DFT (r2SCAN) run on amorphous InGaZnO4 of low density (5.53 g/cm³), O atom (bonded to 2 In and 1 Ga; 3.75 Å from the defect) at an O vacancy (charge 0; the missing O was bonded to 2 In and 1 Ga; nearest metals In at 1.9 Å, In at 2.0 Å, Ga at 2.9 Å, Zn at 3.9 Å and Zn at 4.0 Å) (remark: not checked against measurements; a learned potential made the glass; with the core hole its sign may differ) finished: initial-state O 1s binding-energy shift (relative to its element's mean in the defect-free film) = -0.40 eV, initial-state O 1s binding-energy shift (relative to the same atom without the defect) = -0.12 eV
HSE06-D3(BJ)//r²SCAN+rVV10 run on α-cristobalite SiO2(101) with a single-silanol density of 4.9 × 10^14 cm⁻², etch step (*O)3Si(OH) + HCl(g) + H2O(g) → (*O)3SiCl + H2O(g) + H2O(g) (HCl replacing OH, with H2O as the proton's relay), periodic surface cell, 1.63 nm² in area (remark: not checked against measurements) finished: co-adsorption energy of both molecules before reaction (negative if bound) = -1.35 eV, reaction energy (from the separated reactants to the separated products) = 0.11 eV, reaction energy (from the separated reactants to the adsorbed products, before desorption) = -0.32 eV, desorption energy of both gaseous products = 0.43 eV
B2GP-PLYP-D3(BJ)//ωB97X-D3(BJ) run on gaseous RuMe2⁺, quartet, cation of: dimethylruthenium (remark: the doublet is spin-contaminated, so the true gap may differ much) finished: electronic energy of the doublet relative to the quartet = 0.51 eV
rev-vdW-DF2 run on reaction Sc(MeCp)* → Sc(cyclo[C(CH2)CHCHCHCH])* + H* on Al/Sc-terminated Al3Sc(111) (remark: this method puts whole depositions too far uphill) finished: reaction energy (each species adsorbed separately) = 0.21 eV
transition-state theory on rev-vdW-DF2//r²SCAN+rVV10 run on amorphous Si3N4 film surface with NH2 and NH site densities of 4.3 and 4.3 nm⁻², respectively, reaction N-H* + Hf(OiPr)4 → N-Hf(OiPr)3* + iPrOH (Hf(OiPr)4 = tetraisopropoxohafnium) at a full inhibitor layer of acetylacetone (enol) (bound by Hacac + NH2* → C5H7O2* + NH3; 3.4 per nm²), 1.16 nm² supercell, gas pressure 10 Pa (remark: not checked against measurements; crowded by its periodic images; from a constrained structure, not a true saddle; its edge-sharing tetrahedra may be unusually reactive; one patch of a glass that a learned potential made; the final products' energy is unknown; the slab has a lower form; with estimated vibrations) finished: log10 of the net rate per site in s⁻¹, ignoring competing reactions (150 °C) = -59.4, log10 of the net rate per site in s⁻¹, ignoring competing reactions (250 °C) = -49.3, log10 of the net rate per site in s⁻¹, ignoring competing reactions (350 °C) = -42.3
rev-vdW-DF2 on r²SCAN+rVV10 geometries run on hydrogenated a-SiCN containing 21 atom % H (Si46N32C26H28 supercell), reaction Si-H + H2O → Si-OH + H2 of one molecule with one Si-H bond, at one 1.49 Å bond picked for a low transition state and for a low product, with the attacked Si bonded to 1 H and 3 N, and the leaving H to 1 Si (remark: the same calculation in r2SCAN+rVV10 missed its lab check on reaction energies; the glass is a bond-switching model; this glass's gap and easiest reactions may be those of defects) finished: reaction energy (from the free gas and the empty glass, with the by-product removed to the gas, negative if favourable) = -1.28 eV
scalar-relativistic r²SCAN run on two-atom system of uncharged Ni and Sr in free space, lowest electronic state found, positive when Sr carries the partial positive charge finished: dipole moment (2 Å apart) = 4.66 D
dielectric-dependent range-separated hybrid r²SCAN run on substitutional Mn–Se vacancy complex, with Mn at the W site, in freestanding monolayer 2H-WSe2 (remark: such values missed their lab check) finished: transition level above valence band (+1/0) = 0.40 eV, transition level below conduction band (+1/0) = 2.18 eV, transition level relative to the vacuum level (+1/0) = -5.37 eV, transition level above valence band (0/-1) = 1.60 eV, transition level below conduction band (0/-1) = 0.98 eV, transition level relative to the vacuum level (0/-1) = -4.17 eV
PBEsol on r²SCAN geometries run on N1 Ti1 (No. 225), Si on the Ti site (remark: not checked against measurements) finished: solution energy (against bulk Si and bulk Ti) = 3.47 eV
r²SCAN+rVV10 on rescaled rev-vdW-DF2 geometries run on As occupying a single Si vacancy 2.6 Å below the MnP-type RhSi(011) surface with Si termination, lattice constants ordered b < a < c (remark: the same calculation in rev-vdW-DF2 missed its lab check on pure metals) finished: substitution energy (As taken from gaseous AsH3 minus 3/2 H2, Si returned to solid Si) = 0.26 eV, segregation energy (from the like site 4.2 Å deep, negative if this site is favored) = 0.18 eV
transition-state theory on rev-vdW-DF2//r²SCAN+rVV10 run on (2×2)-O/Ru(0001) with 1/4 ML of O at hcp sites, reaction Ru(EtCp)2 → C14H17Ru* + H* (by C-H scission, on the surface's metal atoms; Ru(EtCp)2 = bis(ethylcyclopentadienyl)ruthenium), 1.01 nm² supercell, gas pressure 10 Pa (remark: this method missed its lab check on sticking probabilities; crowded by its periodic images) finished: Arrhenius activation energy of the reaction from the adsorbed state (250 °C) = 0.24 eV, log10 of the rate constant of the reaction from the adsorbed state in s⁻¹ (250 °C) = 11.4
CCSD(T)//ωB97X-D3(BJ) run on the gas-phase ion-pair formation e⁻ + MnI3 → MnI2⁺ + I⁻ + e⁻ (remark: not checked against measurements) finished: thermochemical threshold energy at 0 K = 7.30 eV
r²SCAN+rVV10 run on AlN(10-10), with one NH2 on each top Al and one H on each top N, reaction N-H* + WF6 → N-WF5* + HF (first ligand exchange), 0.93 nm² cell (remark: other bonds change too) finished: length of the new W-N bond in the product = 1.77 Å
r²SCAN on HSE06 geometries run on B4 ZnO, Cu on the Zn site adjacent to N on the O site, charge 0, spin 1, about C1 symmetry, nucleus: Zn with 3 O at 1.96 Å and 1 N at 2.06 Å, 3.16 Å from the atom with the most spin (remark: the isotropic part lacks core polarization) finished: isotropic ⁶⁷Zn hyperfine coupling a = 0.25 MHz, axial ⁶⁷Zn hyperfine coupling b (A∥ = a + 2b) = 3.52 MHz
r²SCAN on r²SCAN+rVV10 geometries run on bare (110) face of InP, Si atom (in C3H9Si; bonded to 3 C, and to P of the surface) of the adsorbed product of the step SiMe3(NMe2) → SiMe3* + NMe2*, θ = 0.68 nm⁻² (remark: the product may have lower forms) finished: Bader charge of Si (ground state) = 2.65 e, Bader charge of Si (with the core hole, counting its charge) = 1.42 e, adsorbate's gain of Bader electrons with the core hole (which overstates the charge transfer) = 0.89
r²SCAN with half a core hole run on amorphous oxide with a metal composition of In:Ga:Zn = 1:2:1, O atom (neighbours Ga at 1.91 Å (which has 4 O), Zn at 1.97 Å (5 O), Zn at 2.05 Å (4 O), Zn at 2.10 Å (4 O)), quenched, defect-free, sample ID 2, 1 eV broadening applied, energy calibrant: measured ZnO peak (remark: not checked against measurements; a learned potential made the glass) finished: peak cross-section of the O K-edge absorption (1st of 3 peaks) = 1.14 Mb, peak cross-section of the O K-edge absorption (2nd of 3 peaks) = 1.34 Mb, peak cross-section of the O K-edge absorption (3rd of 3 peaks) = 0.53 Mb